Simulation summary

Calculations on the (100) surface of TaPd3 in Pmmn (6.8 Å film) with rev-vdW-DF2 yield a theoretical band gap of 0.00 eV.

Calculations on the (110) surface of Ti4TaAl5 in P2/m (7.7 Å film) with HSE yield a theoretical band gap of 0.00 eV.

Calculations on a (110)-oriented NaCl-type GdP surface (d_slab = 10.0 Å) with PBEsol+SOC yield a theoretical band gap of 0.00 eV.

With HISS, we obtain for a (110)-oriented zircon-type EuCrO₄ surface (d_slab = 10.3 Å) a theoretical band gap of 1.62 eV.

Calculations on a (100)-oriented Hf₂IrSi₂ surface in P4/mbm, #127 (d_slab = 9.3 Å) with HSE yield a theoretical band gap of 0.00 eV.

Calculations on a (110)-oriented FeCoZn surface in I4mm, #107 (d_slab = 10.1 Å) with GGA-PBEsol yield a theoretical band gap of 0.00 eV.

With GGA-PBEsol, we obtain for a (101)-oriented Zr₄GeSi surface in P4/mcc, #124 (d_slab = 4.1 Å) a theoretical band gap of 0.00 eV.

With r²SCAN, we obtain for a (100)-oriented In₂Ga₂S₃Se₃ surface in C2, #5 (d_slab = 19.0 Å) a theoretical band gap of 0.70 eV.

With HSE03+SOC, we obtain for AuAsTe in Cm, #8 a theoretical band gap of 0.00 eV.

With HSE, we obtain for a (110)-oriented Ti₂W surface in I4/mmm, #139 (d_slab = 9.0 Å) a theoretical band gap of 0.00 eV.

Calculations on a (100)-oriented BaMgCuAs₂ surface in I4̄m2, #119 (d_slab = 6.3 Å) with WC yield a theoretical band gap of 0.00 eV.

With mBEEF, we obtain for a (100)-oriented RhPtGe₂ surface in Pmn2₁, #31 (d_slab = 9.1 Å) a theoretical band gap of 0.00 eV.

Calculations on CsKTe₃ in Cmc2₁, #36 with r²SCAN yield a theoretical band gap of 0.88 eV.

With HISS, we obtain for a (110)-oriented Sr₃Cu₄Al₂ surface in C2/m, #12 (d_slab = 12.0 Å) a theoretical band gap of 0.00 eV.

With vdW-DF-C09, we obtain for Ca₂LaCu₄Ga₂ in C2/m, #12 a theoretical band gap of 0.00 eV.

Calculations on Ir₅RhPt₂Al₈ in Fmmm, #69 with GGA-PBEsol yield a theoretical band gap of 0.00 eV.